Computed values

hexagonal Al3NP2 (space group P63mc) | HSEsol | calculated band gap E_g: 0.9 eV
tetragonal Ba3Lu2S6 (space group I4/mmm) | r²SCAN-L | formation energy per atom: -2.3 eV per atom
tetragonal Pd2Ni (space group I4/mmm) | EAM (force field) (remark: without LO-TO splitting) | top zone-centre optical mode: 227 cm-1
triclinic LiSe8 (space group P-1) | HSE06+D3(BJ) | formation energy per atom: -0.1 eV per atom
orthorhombic BaCuAg (space group Amm2) | HSEsol | volume per atom: 27 Å³/atom
tetragonal BaNi2Sn2O7 (space group I4/mmm) | HISS (remark: not the ground state) | maximum spin magnetic moment on a single atom: 1.777 μB
B4P3Sb (space group P3m1), +0.5% uniaxial strain along [1-100] | PBEsol+D3(BJ) | calculated band gap E_g: 0.0 eV
fluorite-type GeO2 | SCAN+rVV10 | formation energy per atom: -1.2 eV per atom; vs experimental value: GeO2 (quartz type, P3121): formation enthalpy -131.7 kcal/mol, or -1.904 eV/atom
K2TiNbO6 (space group Fm-3m) | DFT (r2SCAN) | volume per atom: 12 Å³/atom
SrCaO2 (space group R-3m) | vdW-DF-C09 | bulk modulus B: 110 GPa
tetragonal Cu3AsS4, under uniaxial strain of +1% in the [100] direction | DFT (r2SCAN) (remark: without LO-TO splitting) | top zone-centre optical mode: 329 cm-1
orthorhombic SrCaCdAsSb (space group Cmc21), ε = +2% along [100], all other strain components zero | DFT (PBEsol) (remark: without LO-TO splitting) | top zone-centre optical mode: 213 cm-1
monoclinic ZrTiO4 (space group Pc) | DFT (r2SCAN) | mean distance d_avg of the 7 nearest atoms from the Ti site: 2.135 Å
orthorhombic W2TiMoSe8 (space group Pmm2) | HSEsol+SOC | calculated band gap E_g: 0.0 eV
monoclinic Ga2Te3 (space group P21/m) | DFT (PBEsol) (remark: without LO-TO splitting) | top zone-centre optical mode: 234 cm-1
rhombohedral YPdZn4 (space group R3m) | DFT (PBEsol) | formation energy per atom: -0.4 eV per atom